formula  space group  system  functional  workfunction [eV]
Ti2MgN3  Immm  (010) surface plane  DFT (r2SCAN)  2.78